According to DFT (r2SCAN), a-AlBOx (Al:B = 63:37) (remark: a learned potential made the glass) has a static relative permittivity of 6.67.
At the r2SCAN with HSE06's shift level, amorphous Al29.9Hf8.4O61.7 (remark: a learned potential made the glass) shows a computed optical band gap Eg from the Tauc plot of 5.88 eV and a refractive index n at λ = 633 nm of 1.789.
At the r2SCAN with HSE06's shift level, amorphous GeAsTe (atomic ratio Ge:As:Te = 9:26:65) (remark: a learned potential made the glass; this method failed a lab check: Tauc gap, between like materials) shows a computed optical band gap Eg from the Tauc plot of 0.656 eV.
At the DFT (r2SCAN) level, amorphous Al16.2Hf13.3Si6.5O64 (remark: a learned potential made the glass) shows a static relative permittivity of 11.3.
According to r2SCAN with HSE06's shift, amorphous Si22.9Al16.6O39.9N20.6 (remark: a learned potential made the glass) has a computed optical band gap Eg from the Tauc plot of 5.17 eV and a refractive index n at λ = 633 nm of 1.751.
At the r2SCAN+rVV10 level, amorphous Si26.1B4.9Al3.8O65.2 (remark: a learned potential made the glass) shows a mass density (ρ) of 2.258 g/cm³, a Young modulus of 61.2 GPa, an average cation coordination of 3.88, an average distance between bonded atoms of 1.607 Å and a formation energy per atom of -2.92 eV/atom.
At the r2SCAN with HSE06's shift level, amorphous Ta19.3Ti9.3Hf1.5O69.9 (remark: a learned potential made the glass) shows a computed optical band gap Eg from the Tauc plot of 4.38 eV and a refractive index n at λ = 633 nm of 2.164.
At the r2SCAN+rVV10 level, amorphous Al35Si35B18Mg12 oxide (remark: a learned potential made the glass) shows a mass density (ρ) of 2.581 g/cm³, a Young modulus of 87.5 GPa, an average cation coordination of 4.04, an average distance between bonded atoms of 1.710 Å and a formation energy per atom of -2.96 eV/atom.
At the r2SCAN+rVV10 level, amorphous GeSbTe (atomic ratio Ge:Sb:Te = 8:5:87) (remark: a learned potential made the glass) shows a mass density (ρ) of 5.685 g/cm³, a Young modulus of 20.3 GPa, an average atomic coordination of 2.52, an average distance between bonded atoms of 2.831 Å and a formation energy per atom of 0.0941 eV/atom.
At the r2SCAN+rVV10 level, amorphous AsSe (atomic ratio As:Se = 36:64) (remark: a learned potential made the glass) shows a mass density (ρ) of 4.374 g/cm³, a Young modulus of 13.6 GPa, an average atomic coordination of 2.36, an average distance between bonded atoms of 2.419 Å and a formation energy per atom of -0.0271 eV/atom.
According to DFT (r2SCAN), amorphous Zn15.8Sn11.6Si11.2O61.4 (remark: a learned potential made the glass) has a static relative permittivity of 11.3.
According to r2SCAN+rVV10, amorphous SiBN:H (34 at.% Si, 7 at.% B, 9 at.% N and 50 at.% H, 1.886 g/cm3) (remark: a learned potential made the glass) has a Young modulus of 60.4 GPa, an average distance between bonded atoms of 2.039 Å, a formation energy per atom of -0.0573 eV/atom and a scalar pressure of 4.9 GPa.